Calculated properties

DFT (PBEsol) gives orthorhombic Cs2RbMnO4 in Imm2, no. 44 a Hill shear modulus of 11.28 GPa, a Young's modulus (Voigt–Reuss–Hill average) of 29.23 GPa, a largest atomic spin magnetic moment of 1.447 μB, a ν (Hill average) of 0.296, a speed of sound (longitudinal, polycrystalline) of 2.969 km/s and a speed of sound (shear waves, polycrystal) of 1.599 km/s.
MACE-MPA-0 (machine-learned potential) gives monoclinic Al6N4AsP in Cm, no. 8 a Hill shear modulus of 59.05 GPa, a Young's modulus (Voigt–Reuss–Hill average) of 155.7 GPa, a max. Γ phonon freq. (computed cell) of 625.4 cm^-1, an E_mix (ref. Al3N2P and Al3N2As, both Cmc21) of 5.412 meV/atom, a ν (Hill average) of 0.319 and a speed of sound (longitudinal, polycrystalline) of 8.187 km/s.
DFT (PBEsol) predicts that monoclinic Na3CrSiCO7 in P2_1/m, no. 11 has a Hill shear modulus of 33.45 GPa, a Young's modulus (Voigt–Reuss–Hill average) of 87.75 GPa, a largest atomic spin magnetic moment of 2.459 μB, a ν (Hill average) of 0.312, a speed of sound (longitudinal, polycrystalline) of 6.340 km/s and a speed of sound (shear waves, polycrystal) of 3.316 km/s.
rev-vdW-DF2 gives orthorhombic stannous oxide in Pmn2_1, no. 31 a Hill shear modulus of 13.61 GPa, a Young's modulus (Voigt–Reuss–Hill average) of 33.01 GPa and a ν (Hill average) of 0.213.